Computed values

[r2SCAN] Sc2Cr2Ge2C [C2/m]: principal EFG component Vzz at the C site = -2.90 ×10²¹ V/m², C quadrupolar asymmetry parameter ηQ = 0.41
[r2SCAN+rVV10] Rb2SeBr4Cl2 [I4/mmm]: unsigned quadrupole coupling constant (QCC) of Cl = 42.3 MHz, highest Cl NQR frequency = 21.1 MHz
[r2SCAN+U] calcium lanthanum cobalt oxide CaLa2CoO6 [P-1]: number of electrons in occupied 5d states per La atom = 1.2, normalized first moment of the occupied La 5d projected density of states about the VBM = -2.21 eV, number of electrons in occupied 4f states per La atom = 0.2, normalized first moment of the occupied La 4f projected density of states about the VBM = -1.42 eV, number of electrons in occupied 3d states per Co atom = 6.9, normalized first moment of the occupied Co 3d projected density of states about the VBM = -3.29 eV
[r2SCAN] intermetallic Co4Al [I4/m]: CIE 1976 lightness = 80, CIELAB a* = 2, CIELAB yellow-blue coordinate b* = 1, chroma (C*ab) = 2
[r2SCAN] intermetallic CoNi5Pt6 [Cmmm]: Co-site μ_spin magnitude (incl. SOC) = 2.26 μB, Ni-site μ_spin magnitude (incl. SOC) = 0.93 μB, Pt-site μ_spin magnitude (incl. SOC) = 0.39 μB, net spin moment with SOC = 8.79 μB per formula unit
[r2SCAN+rVV10] SrLaAsS [R3m]: me* = 0.37 mₑ
[r2SCAN] KTl(SeH)2 [I4/m]: principal EFG component Vzz at the K site = -0.37 ×10²¹ V/m², K quadrupolar asymmetry parameter ηQ = 0.00, unsigned quadrupole coupling constant (QCC) of K = 0.533 MHz, highest K NQR frequency = 0.267 MHz, principal EFG component Vzz at the Tl site = -1.31 ×10²¹ V/m², Tl quadrupolar asymmetry parameter ηQ = 0.00
[r2SCAN+rVV10] francium sodium bromide Fr4NaBr5 [I4]: number of electrons in occupied 4p states per Br atom = 5.8, normalized first moment of the occupied Br 4p projected density of states about the VBM = -0.41 eV
[r2SCAN] intermetallic Pd4Ag3 [I4/mmm]: bulk modulus B0 = 145 GPa
[r2SCAN] palladium platinum bismuth arsenide PdPt7Bi2As2 [I4/mmm]: unscreened Drude plasma energy = 4.40 eV, lowest of the three principal unscreened plasma energies = 2.68 eV, lowest plasmon energy ħω_pl = 14.25 eV, plasmonic FOM (−Re ε/Im ε) at 633 nm = 0.47, fraction of incident sunlight absorbed by an opaque specimen = 32 %, VLT (10 nm film) = 23 %
[r2SCAN] Ag2SiP2 [I-42d]: average Bader volume per Ag atom = 19.4 Å^3, average Bader volume per Si atom = 8.3 Å^3, average Bader volume per P atom = 22.3 Å^3
[r2SCAN+rVV10 shifted to the HSE06 gap] magnesium gold aluminum selenide Mg2AuAlSe4 [I-42m]: long-wavelength limit of the optical refractive index n∞ = 2.38, clamped-ion dielectric permittivity ε(∞) = 5.68, index of refraction at 589 nm = 2.57, double refraction at long wavelengths = 0.090, Δn(589 nm) = 0.115, direct absorption onset at α = 1 μm⁻¹ = 2.43 eV
[r2SCAN] strontium lanthanum niobium oxide Sr2LaNbO6 [C2/m]: E_hull = 32 meV/atom, crystal binding energy relative to isolated atoms = 6.37 eV per atom, crystallographic density Dx = 5.50 g/cm³
[r2SCAN] LaAg [Cmcm]: closest Ag–Ag contact distance = 2.98 Å, minimum lanthanum–silver bond distance d_min = 3.21 Å
[r2SCAN+U] Li5Cr2O8 [P-1]: magnetization M = 0.07 Bohr magnetons per atom
[r2SCAN+rVV10 shifted to the HSE06 gap] magnesium indium sulfide Mg2In2S5 [R3m]: no(589 nm) = 2.57, refractive index n in the crystallographic c direction at λ = 589 nm = 2.69
[r2SCAN] HfTiMo14 [Cmmm]: ωp = 6.24 eV, √⟨v_F²⟩ = 7.09 ×10⁵ m/s, ρλ = 9.76 ×10⁻¹⁶ Ω m², plasma frequency along the direction where it is lowest = 5.95 eV, maximum plasma frequency = 6.48 eV, electrical resistivity times electron mean free path (ρ·λ) for transport along the best axis = 9.18 ×10⁻¹⁶ Ω m²
[r2SCAN] silver chromium tin selenide AgCrSnSe4 [Imma]: average volume per atom = 23.9 Å^3/atom
[r2SCAN] intermetallic Mg4PdAu5 [C2/m]: ε2 at 3 eV excluding the intraband (Drude) term = 5.7, ε2 at 5 eV excluding the intraband (Drude) term = 3.8
[r2SCAN] Ag2In [C2/c]: ε2 at 3 eV excluding the intraband (Drude) term = 9.7, ε2 at 5 eV excluding the intraband (Drude) term = 2.9
[r2SCAN] intermetallic LaTi2Fe9 [R-3m]: density of states at the Fermi energy = 0.56 per eV per atom
[r2SCAN] intermetallic Pd8Pt2Ga [C2/m]: resistivity–mean free path product along the worst axis = 12.0 ×10⁻¹⁶ Ω m²
[r2SCAN] yttrium vanadium antimonide YVSb3 [Pbcm]: magnetization M = 0.00 Bohr magnetons per atom
[r2SCAN+rVV10] RbCdSbS3 [P2_1/m]: number of electrons in occupied 4p states per Rb atom = 6.0, normalized first moment of the occupied Rb 4p projected density of states about the VBM = -10.24 eV, number of electrons in occupied 4d states per Cd atom = 10, normalized first moment of the occupied Cd 4d projected density of states about the VBM = -7.49 eV, number of electrons in occupied 5s states per Sb atom = 1.9, normalized first moment of the occupied Sb 5s projected density of states about the VBM = -7.72 eV